Computed values

Calculations on Sc4InSnC2 (#187) (lattice parameters set to Ti4InSnC2 values) with DFT (r2SCAN) yield an elastic constant C33 of 391.8 GPa, an elastic constant C44 of 107.7 GPa, a Poisson's ratio (Hill average) of 0.303, a longitudinal speed of sound in a polycrystal of 7.428 km/s, a transverse speed of sound in a polycrystal of 3.952 km/s and an elastic Debye temperature of 533.7 K.
With DFT (r2SCAN), we obtain for Ta2NbGa2 (#127) an elastic constant C33 of 290.0 GPa, an elastic constant C44 of 144.2 GPa, a Poisson's ratio (Hill average) of 0.253, a longitudinal speed of sound in a polycrystal of 5.373 km/s, a transverse speed of sound in a polycrystal of 3.090 km/s and an elastic Debye temperature of 401.0 K.